Calculated properties

tetragonal Al5WCo4 in P4/mmm; r2SCAN+rVV10; atomic volume 12 A^3/atom